DFT results

At the DFT-r2SCAN level, an In atom (bonded to 5 O; 3.18 Å from the defect) at interstitial H (charge -1; as a hydroxyl; nearest metals In at 2.6 Å, In at 2.7 Å, In at 2.9 Å, In at 3.2 Å and In at 3.2 Å) in In2O3 in the amorphous phase (remark: such values missed their lab check, which had only other elements; a learned potential made the glass; metals trap two of the electrons, and in HSE06 such forms are almost never as stable as charge +1; includes a lasting rearrangement of the glass) shows a ¹¹⁵In C_Q of 109 MHz and a quadrupole asymmetry parameter η of 0.73.
At the r2SCAN with semicore states level, an In atom (bonded to 6 O at 2.11 to 2.26 Å) in amorphous In-Ga-O with In:Ga = 2:1 (defect-free, melt-quenched sample 8) (remark: such values missed their lab check, which had only other elements; a learned potential made the glass) shows a ¹¹⁵In C_Q of 130 MHz.
At the LAK on r2SCAN geometries level, an In atom (bonded to 5 O; 3.43 Å from the defect) at an O vacancy (charge +2; the missing O was bonded to 3 In; nearest metals In at 2.4 Å, In at 2.5 Å, Zn at 2.8 Å, In at 3.2 Å and In at 3.4 Å) in amorphous In-Zn-O with In:Zn = 2:1 (remark: such values missed their lab check, which had only other elements; a learned potential made the glass) shows a ¹¹⁵In C_Q of 89 MHz.
At the DFT-r2SCAN level, an In atom (neighbours O at 2.10, 2.17, 2.17, 2.23 and 2.23 Å; H at 1.92 Å; nearest metal In at 3.15 Å; 1.92 Å from the defect) at an O vacancy holding one H (charge +1; as H on metal; the missing O was bonded to 3 In and 1 Ga; nearest metals In at 2.1 Å, Ga at 2.2 Å, In at 2.2 Å, In at 2.5 Å and In at 3.4 Å) in amorphous In-Ga-O with In:Ga = 3:1 (remark: such values missed their lab check, which had only other elements; a learned potential made the glass) shows a ¹¹⁵In C_Q of 125 MHz and a quadrupole asymmetry parameter η of 0.72.